formula  symmetry  case  functional  remark  result
wurtzite AlN  P6_3mc, No. 186  Sc–Li complex (ScAl–LiAl), charge -1, spin 1/2, about Cs symmetry, nucleus: N with 3 Al at 1.82 to 1.85 Å and 1 Li at 1.95 Å, 3.21 Å from the atom with the most spin, mean of 2 alike  PBEsol on HSE06 geometries  the sign means little, as η is near 1  e²Qq/h (¹⁴N) 0.60 MHz
zinc-blende boron nitride  -  Cu-on-B substitution, charge -1, spin 1/2, about Cs symmetry, nucleus: N with 3 B at 1.49 to 1.51 Å and 1 Cu at 1.82 Å, 1.82 Å from the atom with the most spin  r²SCAN on HSE06 geometries  -  e²Qq/h (¹⁴N) -1.88 MHz; Voronoi atomic spin population ρ 0.072 electrons
hexagonal GaN  -  Mn–As complex (MnGa–AsN), charge 0, spin 2, about C3v symmetry, nucleus: N with 3 Ga at 1.92 to 1.93 Å and 1 Mn at 1.99 Å, 1.99 Å from the atom with the most spin, mean of 3 alike  r²SCAN on HSE06 geometries  -  e²Qq/h (¹⁴N) -1.15 MHz; Voronoi atomic spin population ρ 0.064 electrons